First-principles data

[r2SCAN+rVV10] diamond(111) with H covering the rest of the surface, reaction SiH3* → SiH2* + H* (decomposition of an adsorbed fragment; the group's H moves to a surface C atom that is two bonds from its site) at two neighbouring top atoms (C-SiH3 and bare C), 0.88 nm² cell (remark: this method missed its lab check on barriers): activation barrier = 0.50 eV, reverse barrier = 0.90 eV
[ωB97M-V/SMD//B3LYP-D4] aqueous-phase scission of the scandium–nitrogen bond in ScCl2(H2O)-NHSc(OH)2(H2O) (a molecular model for ScN) by the HF2⁻ ion, 3 further explicit waters, etchant at 1 mol/L, a path on which the metal first binds the new group (remark: this method missed its lab check; no saddle was found, so a constrained structure stands in for it; includes the metal's uptake of water; the metal may hold too few waters; forms with a further bridge, which can be much lower, were left out): Gibbs energy of the third transition state relative to the separated reactants (Sc-N breaks and H transfer, 25 °C) = -112.1 kJ/mol
[harmonic transition-state theory on rev-vdW-DF2] TiSi2(111) surface reaction Si3H8* → SiH3SiH2SiH2* + H* (C54 structure, Si-terminated slab, 8.8 at./nm² of preadsorbed Br), 1.36 nm² cell (remark: this method missed its lab check on clean surfaces' barriers; the layer has a lower arrangement that the search missed; the surface itself rearranges; counts from the reactant's rearranged layer; the top may be too high, as its layer is in a higher form than the reactant's; the search may have missed a lower arrangement of the layer; may include a further rebuilding of the surface; the layer is metastable): log10 of the reaction probability per collision from the gas (300 °C, if the layer doesn't block it) = -20.4
[HSE] interstitial H near the interface of Al2O3 on Si(001), 0.8 Å into the Si from interface 1, the upper (001) face of Si against Al2O3, bonded to 1 O at charge +1, bonded to 1 Si at charge -1 (remark: one site in one model; its rebonding leaves an atom further out short of a bond; its depth differs with its charge; this method missed its lab check): effective correlation energy U (charge 0) = -0.94 eV